First-principles data

- LaAu3In4 [P4/mmm, tetragonal], platinum-on-gold substitution (PtAu) (5-fold site), 1 out of 12: r²SCAN density of states within about 0.4 eV of the Fermi level 0.416 states/eV per atom
- Cd2HgSeTe2 [Cmc21, orthorhombic]: r²SCAN electron effective mass 0.06 m_e
- Zn2TiO4 [Imma, orthorhombic], neutral vacancy on the zinc sublattice (VZn) (6-fold site), 28-atom supercell, referenced to the pure elements: r²SCAN formation energy 5.32 eV
- ordered Mg0.4Cd0.6S0.4Se0.6 [Cm, monoclinic]: MACE-MPA-0+D3(BJ) (machine-learned potential) formation energy -0.91 eV/atom
- Sc7Te [Cmcm, orthorhombic], bromine-on-tellurium substitution (BrTe), 1 out of 4: r²SCAN lattice constant a 3.586 Å, lattice constant b 11.59 Å, lattice constant c 18.62 Å, mean distance from the doped site to its 11 nearest neighbours 3.129 Å, change in volume per atom -0.810 %
- Co4Cu3 [R-3m, rhombohedral]: MEAM (force field) (remark: without LO-TO splitting) highest zone-center phonon 259 cm-1
- HfZr2TiS8 [Pm], sheet, 2 layers: HSE06+D3 electron affinity 5.32 eV
- Yb2Pd2In [P4/mbm, tetragonal], cadmium-on-indium substitution (CdIn), 1 out of 6: r2SCAN-L (remark: doubtful) density of states within about 0.4 eV of the Fermi level 0.360 states/eV per atom
- 4H(a)-TaSe2, magnesium-on-tantalum substitution (MgTa) (site 3 of 3), 1 out of 16: HSE06+D3(BJ) (remark: doubtful: the cells may differ in a second way, such as a distortion that only some of them made, so their differences needn't come from the stated change) substitution energy 1.52 eV
- RbKPtTe2 [Imm2]: SOGGA11 bulk modulus 17 GPa
- Ba4Mg4Bi2SbAsH4 [Pm, monoclinic]: PET-OMAD-S (machine-learned potential) transverse speed of sound in a polycrystal 1.936 km/s, elastic Debye temperature 220.2 K
- Rb2CaZn2S4 [C2/m, monoclinic], (010) facet, 4.0 Å thin film: r²SCAN ionization potential 4.62 eV